First-principles data

A palladium interstitial defect in Ni3B in #62 was studied in DFT-r2SCAN (remark: with one Ni atom pushed out of its site), where its change in cell volume induced by one extra palladium atom equals 19.0 Å3.